crystal & space group & functional & result \\
\hline
PaSe$_6$Sr$_2$Tl$_3$ & No. 12 & r2SCAN+rVV10 shifted to the HSE06 gap & static refractive index n(0) 2.56; high-frequency relative permittivity 6.56; refractive index at 589 nm 2.78; static electronic birefringence 0.122; 589 nm birefringence 0.167; photon energy at which the direct absorption coefficient reaches 1 μm⁻¹ 2.78 eV \\
O$_5$PSrV & No. 15 & r2SCAN+U & computed dE_g^dir/d ln V 0.11 eV; slope of ln(magnetic moment) vs. ln(volume) 0.21; hydrostatic bulk modulus 120 GPa \\